DFT results

| formula | symmetry | case | theory | remark | result |
|---|---|---|---|---|---|
| hexagonal IrB | P6̄m2, #187 | Cl_B defect, 1/18 substitution | TM | doubtful: it includes the strain energy of another functional's geometry | substitution energy E_sub 4.41 eV |
| ZrAuCu | - | (100) film, about 8 Å thick, with Ag for the outermost Au | DFT-HSE06 | - | computed energy gap 0.00 eV |
| Ta2Au | Fmmm | Zr substituting for Ta, 5.56% Zr | DFT-r2SCAN | - | unit-cell parameter a 3.697 Å; unit-cell parameter b 4.292 Å; cell length c 13.39 Å; mean dopant-site bond length (CN = 12) 2.967 Å; volume change per atom 0.825 % |
| orthorhombic Ti₃MoC₃(001) | Cmcm, #63 | 8.6 Å thick | DFT-PBEsol | - | vacuum work function 4.23 eV |
| tetragonal Sr₂Pt₄CuAl₃ | P4̄m2, #115 | neutral Al_Pt defect (site 2 of 3), simulation box of 30 atoms | r2SCAN+SOC | - | DOS within ~0.4 eV of EF 0.405 states/eV per atom |
| orthorhombic ordered In₀.₇₅Al₀.₂₅P₀.₅As₀.₅ | Amm2, #38 | - | DFT-r2SCAN | - | unit-cell parameter a 4.161 Å; unit-cell parameter b 8.351 Å; cell length c 11.80 Å |
| hexagonal Zr₄AlC₂Sb | P6̄m2, #187 | neutral V_C defect, simulation box of 32 atoms | DFT-PBEsol | - | DOS within ~0.4 eV of EF 0.486 states/eV per atom |
| LiNbO3-type ZnTiO₃ | - | Re_Zn defect, 1/8 substitution | N12 | - | total spin magnetic moment of the cell 1 μ_B; largest atomic spin magnetic moment 0.763 μ_B |